Calculated properties

ScAgCuIn (space group F-43m)
functional: PET-OMat-S (machine-learned potential)
shear modulus (VRH average): 31.24 GPa
isotropic Young's modulus in the Voigt–Reuss–Hill (VRH) scheme: 83.95 GPa
elastic stiffness constant C11: 106.5 GPa
elastic stiffness constant C12: 80.91 GPa
elastic stiffness constant C44: 55.94 GPa
isotropic Poisson ratio (VRH): 0.344